Calculated properties

At the RPBE level, a Si dangling bond back-bonded to three C atoms near the interface of SiO2 on the polar (0001) and (000-1) faces of 4H-SiC (0.8 Å into the 4H-SiC from interface 1, the Si face, (0001), of 4H-SiC against SiO2, total charge 0, reaction: Si-H + H′2 → Si-H′ + HH′) (remark: one path at one site in one model; an end point may not be fully relaxed; the same calculation in HSE06 missed its lab check) shows a ΔE_TS relative to a lone neutral passivated DB and H2 gas of 2.93 eV.